Computed values

VTi₃Si₂Ge₂ [Pmmm], In substituting for Ge (In_Ge), site fraction 1/8; DFT (PBE); energy of substitution: 1.3 eV
BiSb₃Se₂Te₄ (010) surface [Cm], slab thickness = 6.3 Å; DFT (PBE); average nearest-neighbor distance ⟨d_NN⟩: 2.788 Å; film thickness measured between the outermost atomic centers: 5.572 Å; closest atom–atom distance: 2.597 Å
Fe-Ni compound Fe₂Ni₃ [R-3m]; MACE-MPA-0 (machine-learned potential); bulk modulus B_0: 176 GPa
ordered Sc₀.₆In₀.₄N [C2/m], Zr substituting for In (Zr_In), site fraction 1/6; PET-OMat-S (machine-learned potential); energy of substitution: -4.3 eV
Al₄GeO₈ (001) surface [C2/m], slab thickness = 22.8 Å; PBE+D3; electron affinity χ: 4.5 eV
magnesium tantalum nitride MgTaN₂, slab model of the (110) surface, around 9 Å thick, {100} surface in the parent cubic setting; WC; density of states within about 0.2 eV of the Fermi energy: 0.172 states/eV per atom
CaBa₂B₂O₆ (100) surface [C2/m], slab thickness = 4.2 Å; DFT (PBEsol); average nearest-neighbor distance ⟨d_NN⟩: 1.703 Å; film thickness measured between the outermost atomic centers: 3.916 Å; closest atom–atom distance: 1.369 Å
Ga₂AlIn₃S₃Se₃, isolated sheet; r2SCAN meta-GGA (remark: doubtful); electron affinity χ: 3.7 eV